Computed values

compound & space group & case & theory & remark & result & lab value \\
\hline
NbN/AlN (6 ML)/GaN at +0% strain with In in channel plane 3 & - & - & our DFT code (PBE) & planes in order from the GaN & sheet carrier concentration 16.5 10¹²/cm²; averaged barrier height φ$_{avg}$ 1.63 eV; min. buckling of a nitride atomic layer 0.58 Å; depth of the two-dimensional electron system (2DES) 5.92 Å; subband spacing 0.935 eV & - \\
K2NiF4-type Sr$_2$MnO$_4$ & - & neutral O vacancy (VO) & r²SCAN+U & - & change in total supercell magnetisation on introducing a vacancy 0.00 μ_B & - \\
Re10Ga11Si9 & P2 & (010) surface & RPBE & on the Ga4Si side of (010), nearest to Si & RPBE dissociative adsorption energy of CO (adjacent fragments) -0.90 eV & - \\
Gd$_3$Sc$_3$IrPd$_2$ & P$\bar{6}$2m, No. 189 & - & DFT-r2SCAN & - & magnetic moment 2.68 Bohr magnetons per atom & - \\
LaIrCu$_4$ & Cmmm, No. 65 & (110) face & RPBE & - & RPBE dissociative adsorption energy of CH$_4$ (adjacent fragments) -0.40 eV & - \\
Zr$_2$ON$_2$ & Iba2, No. 45 & substitutional Sc on the Zr site (ScZr) & DFT-r2SCAN & - & Huang-Rhys factor of the defect 7.0 & - \\
TiSe$_3$ & P2$_1$/m, No. 11 & - & vdW-DF-cx & - & interlayer sliding barrier 1.40 meV/Å²; interlayer sliding barrier (at the harder gap if there are two) 1.40 meV/Å² & - \\
Sb in Cu at 250 °C and −1.5 GPa & - & - & our DFT code (LDA) & positive pressure is hydrostatic tension & binding energy of a vacancy to the solute 0.608 eV; ΔV$_{rel}$(solute) 11.0 Å³; solute diffusion activation energy 1.73 eV; log10 of the impurity diffusion coefficient in cm² s⁻¹ -18.72 & - \\
CdZrMo$_2$S$_6$ & P6$_3$/m, No. 176 & - & DFT-r2SCAN & - & ΔE$_f$ -1.08 eV per atom & - \\
Mn$_3$SnC & Pm$\bar{3}$m, No. 221 & (100) face & DFT-r2SCAN & on the Mn2C side of (100), nearest to Mn & H$_2$ dissociation barrier starting from the gas-phase molecule at the r2SCAN level 0.41 eV; TS energy for H$_2$ bond scission calculated with the r2SCAN meta-GGA 0.41 eV; r2SCAN energy of H$_2$ fragments coadsorbed on neighboring sites -0.37 eV & - \\
LuHfF$_7$ & P4$_2$mc, No. 105 & - & DFT-r2SCAN & - & magnetic moment 0.00 Bohr magnetons per atom & - \\
CeNi$_2$Si$_2$ & I4/mmm, No. 139 & (112) face & DFT-r2SCAN & - & specific surface energy 1.64 J/m² & - \\
NaCl-type TmN & - & - & DFT-HSE06 & 4f levels left out & computed band gap 1.02 eV & - \\
ScGaS$_3$ & Cmc2$_1$, No. 36 & (010) face & HSE06, with the vacuum from r²SCAN+rVV10 & - & HSE06 ionization potential of the most stable surface 7.14 eV; EA (HSE06) 4.48 eV & - \\
BaMo$_3$P$_3$ & P6$_3$/m, No. 176 & - & DFT-PBE & - & ρ 5.68 g/cc; decomposition energy (negative if stable) 148 meV per atom; E$_{coh}$ 5.03 eV per atom; N(E$_F$) 0.74 per eV per atom & - \\
K$_2$Zn(SO$_3$)$_2$ & R$\bar{3}$m, No. 166 & - & DFT-r2SCAN & - & ΔE$_f$ -1.70 eV per atom & - \\
GaN: GaN with 1 C, 1 Si and 2 H added, and 1 Ga removed, in charge state +2, structure 1f483f & - & - & our DFT code (PBEsol) & - & ΔE vs. initial structure -0.36 eV & - \\
Si: silicon with 1 B added and 3 Si removed, structure 5f175b & - & - & our DFT code (PBEsol) & - & ΔE vs. initial structure -1.65 eV & - \\
CaPd$_3$ & I4/mmm, No. 139 & - & DFT-r2SCAN & - & magnetic moment 0.00 Bohr magnetons per atom & - \\
cation-first CdSe-on-GaInAs$_2$ heterojunction at a strain of +2.5% & - & - & VASP (LAK) & positive if it keeps its carrier in the second material & valence band offset 1.14 eV; conduction-band offset ΔE$_c$ -0.248 eV & - \\
Mo$_6$SbS$_8$ & R$\bar{3}$, No. 148 & - & DFT-r2SCAN & - & magnetic moment 0.00 Bohr magnetons per atom & - \\
Er$_2$NiSb$_2$ & R3m, No. 160 & - & DFT-PBEsol & - & ΔE$_f$ -0.99 eV per atom & - \\
BaNi$_2$Si$_2$ & Cmcm, No. 63 & - & r²SCAN+rVV10 & - & ρ 5.31 g/cc; decomposition energy (negative if stable) -29 meV per atom; E$_{coh}$ 4.93 eV per atom; N(E$_F$) 0.31 per eV per atom & - \\
InP with 1×10¹³ cm⁻³ Mg at +0.39% strain & - & - & VASP (r²SCAN) & - & dopant ionization energy 33.6 meV; ⟨r²⟩^(1/2) 2.99 nm; freeze-out temperature 40.2 K & - \\
SrYTe2 & R-3m & - & DFT-PBE & - & ρ 5.45 g/cc; decomposition energy (negative if stable) 40 meV per atom; E$_{coh}$ 4.17 eV per atom; N(E$_F$) 0.47 per eV per atom & - \\
GaAs with C doping at a level of 10^15.5 cm⁻³ (growth conditions: 550 °C, anion share 0.6) & - & - & VASP (PBEsol) & an upper limit & log₁₀ of the concentration of compensating charges in cm⁻³ 12 & - \\
HoPdCu$_4$ & F$\bar{4}$3m, No. 216 & H at an interstitial site (H$_{\mathrm{i}}$) & DFT-r2SCAN & 4f moments left out & binding energy for single-H insertion 0.06 eV; relaxation volume of one H interstitial 3.2 Å³; difference in total cell magnetic moment (with minus without one interstitial H atom) 0.00 μ_B & - \\
Y$_2$Ru$_2$Al & Cmce, No. 64 & - & DFT-r2SCAN & - & cell volume per atom 20.0 Å^3/atom & - \\
Ca3Sb2 & Pnma & interstitial H & r²SCAN, against HSE06's band edges & - & donor ionization energy ΔE$_D$ from the conduction band edge 1.32 eV; acceptor level of interstitial hydrogen above the valence-band maximum 0.29 eV; deepest defect transition level, from the nearer of the VBM and CBM 0.29 eV & - \\
10 µm of 2H-C, doped to 2e15 cm⁻³ & - & - & Quantum ESPRESSO (PBE) & an upper limit & base-10 logarithm of the tunnel current density at breakdown -20 A/cm² & - \\
Sr2CuO2Br & R-3m & (0001) surface & r²SCAN+rVV10 & may be polar & specific surface energy 1.53 J/m² & - \\
1T-TiS$_2$ & - & - & rev-vdW-DF2 & - & ρ 3.30 g/cc; N(E$_F$) 0.14 per eV per atom & density 3.242 g/cm³ (CdI2 type, single crystal, measured density) \\